| crystal | symmetry | system | theory | remark | result |
|---|---|---|---|---|---|
| Zr<sub>8</sub>CrFe<sub>2</sub>Pt | C222, orthorhombic | - | DFT-PBEsol | - | net spin moment 0.04 μ_B/atom |
| NiAg11Sn4 | Pmm2 | In substituting for Ag (site 1 of 7), 1 in 22 | DFT-PBEsol | - | DOS within ~0.4 eV of E<sub>F</sub> 0.334 states/eV per atom |
| ordered Cd<sub>0.375</sub>Zn<sub>0.625</sub>Se<sub>0.5</sub>Te<sub>0.5</sub> | R3m, rhombohedral | point defect As<sub>Se</sub> (site 4 of 4), 1/12 substitution | BEEF-vdW | doubtful: it includes the strain energy of another functional's geometry | ΔE<sub>sub</sub> 1.62 eV |
| MgSn<sub>4</sub>Se<sub>5</sub> | C2/m, monoclinic | point defect Ge<sub>Sn</sub> (site 2 of 2), 1/12 substitution | DFT-HSE06 | doubtful: a reported test of magnetic order or of stability may not show what is said of it | ΔE<sub>sub</sub> 0.51 eV |
| LaPt4Zn2Al | R-3m | - | PET-MAD-S 1.6 (machine-learned potential) | - | E<sub>f</sub> -0.92 eV per atom |
| ordered Hg<sub>0.2</sub>Zn<sub>0.7</sub>Cd<sub>0.1</sub>S<sub>0.4</sub>Se<sub>0.6</sub> | Cm, monoclinic | - | Stillinger-Weber (force field) | - | bulk modulus B<sub>0</sub> 74 GPa |
| Ti<sub>5</sub>Mo(001) | P-1, triclinic | slab thickness = 6.6 Å | optPBE-vdW | - | DOS within ~0.2 eV of E<sub>F</sub> 1.936 states/eV per atom |
| K2 O4 Pt1 Rb1(100) slab | I4̄m2 | 15.8 Å thin film | DFT-PBEsol | - | E<sub>surf</sub> 0.53 J/m2 |
| ZrTaC<sub>2</sub>(010) | Pmmn, orthorhombic | slab thickness = 6.8 Å | DFT-PBEsol | - | E<sub>vac</sub> − E<sub>F</sub> 3.50 eV |
| Sr4SnP | P4/mmm | (101) surface, 4.4 Å film | HSE12 | doubtful: it includes the strain energy of another functional's geometry | E<sub>surf</sub> 0.40 J/m2 |
| BiInO3 | R3c | - | r²SCAN+D3(BJ) | - | E<sub>f</sub> -1.58 eV per atom |
| W<sub>3</sub>VS<sub>5</sub>Se<sub>3</sub> | P3m1, trigonal | - | PBEsol+DMFT | - | largest lasting magnetic moment of any d shell in the paramagnetic regime 0.569 Bohr magnetons; largest instantaneous d-shell magnetic moment 1.863 Bohr magnetons |
| BeTlSbCl6 | P3 | sheet, 1 layer | DFT-r2SCAN | - | calculated E<sub>g</sub> (direct) 3.477 eV |
| Li<sub>2</sub>TiO<sub>3</sub>(010) | C2/c, monoclinic | slab thickness = 12.8 Å | DFT-r2SCAN | - | E<sub>surf</sub> 2.29 J/m2 |
| Ag₂BeCl₄ | I-42m, tetragonal | - | PET-OMAD-S (machine-learned potential) | - | Voigt–Reuss–Hill shear modulus 3.09 GPa; isotropic Young's modulus in the Voigt–Reuss–Hill (VRH) scheme 8.81 GPa; C<sub>11</sub> 21.56 GPa; C<sub>12</sub> 16.97 GPa; C<sub>13</sub> 22.30 GPa; C<sub>33</sub> 31.21 GPa |
| YB<sub>6</sub> | Pm-3m, cubic | vanadium-on-Y substitution, 1/8 substitution | DFT-PBEsol | - | ΔE<sub>sub</sub> 4.06 eV |
| Pt<sub>4</sub>NiAl<sub>2</sub>Co<sub>3</sub> | Amm2, orthorhombic | - | AM05 | - | net spin moment 0.58 μ_B/atom |
| ordered Ge<sub>0.4</sub>Si<sub>0.6</sub>C | Imm2, orthorhombic | free-standing 2D crystal, 1-layer | r²SCAN+rVV10 | - | avg. NN distance r<sub>NN</sub> 1.868 Å; vertical distance between the top and bottom atoms 10.66 Å; lattice parameter along the a axis 2.901 Å; length of lattice vector b 2.955 Å |
| Fe<sub>5</sub>Ni | C2/m, monoclinic | - | DFT-PBEsol | not the ground state | lattice parameter along the a axis 4.180 Å; length of lattice vector b 7.256 Å; unit cell dimension c 4.189 Å; crystal density 9.347 g cm⁻³; avg. NN distance r<sub>NN</sub> 2.391 Å; ∠(a, c) of the conventional cell 109.1 degrees |
| ilmenite NiTiO<sub>3</sub> | R-3, rhombohedral | point defect Mo<sub>Ti</sub>, 1/8 substitution | DFT-PBEsol | not the ground state | ΔE<sub>sub</sub> 3.52 eV |
| In<sub>3</sub>AlN<sub>3</sub>As | P3m1, trigonal | neutral point defect v<sub>N</sub> (site 3 of 3), 32 atoms/cell | r²SCAN-L | - | DOS within ~0.4 eV of E<sub>F</sub> 0.129 states/eV per atom |
| InGa<sub>5</sub>Te<sub>4</sub>S<sub>2</sub> | Cm, monoclinic | - | DFT (LDA) | - | calculated bandgap energy 0.86 eV |
| ordered Sn<sub>0.5</sub>Ge<sub>0.5</sub>S<sub>0.25</sub>Te<sub>0.75</sub> | Cm, monoclinic | - | DFT-PBEsol | - | median of the optical transition energies 1.405 eV |
| Ag2CoAlF7 | Imma | O substituting for F (next to 2 Co), 1 in 28 | r²SCAN+rVV10 | doubtful: it includes the strain energy of another functional's geometry | ΔE<sub>sub</sub> 1.91 eV |
| MgCd<sub>2</sub>SeTe<sub>2</sub> | Imm2, orthorhombic | point defect Hg<sub>Cd</sub> (next to 2 Se and 2 Te), 1/10 substitution | DFT-PBEsol | - | ΔE<sub>sub</sub> 0.62 eV |
| Mg<sub>5</sub>Sc<sub>3</sub> | Cmmm, orthorhombic | - | AM05 | - | DOS within ~0.4 eV of E<sub>F</sub> 0.897 states/eV per atom |
| YScCu2Ga2 | P-3m1 | - | DFT-HSE06 | - | calculated bandgap energy 0.00 eV |
| Mn<sub>2</sub>Fe<sub>5</sub>Al(100) | I4/mmm, tetragonal | slab thickness = 9.7 Å | DFT-PBEsol | - | avg. NN distance r<sub>NN</sub> 2.363 Å; geometric slab thickness excluding atomic radii 8.124 Å; closest atom–atom distance 2.295 Å |
| GeSi<sub>5</sub>(0001) | R32, rhombohedral | slab thickness 12.7 Å, H-passivated | TASK | - | calculated bandgap energy 1.21 eV |
| Ni<sub>2</sub>AuSn<sub>4</sub>(11-20) | R-3m, rhombohedral | slab thickness = 8.4 Å | DFT-HSE06 | - | DOS within ~0.2 eV of E<sub>F</sub> 0.494 states/eV per atom |
| ordered Cd<sub>0.4</sub>Hg<sub>0.2</sub>Zn<sub>0.4</sub>Te | Cm, monoclinic | point defect Al<sub>Cd</sub> (site 1 of 2), 1/6 substitution | r²SCAN+rVV10 | - | calculated HOMO-LUMO gap 0.000 eV |
| ordered Sr<sub>0.75</sub>Ca<sub>0.25</sub>S(110) | P4/mmm, tetragonal | slab thickness = 5.9 Å | DFT-HSE06 | - | VBM depth below vacuum 5.21 eV |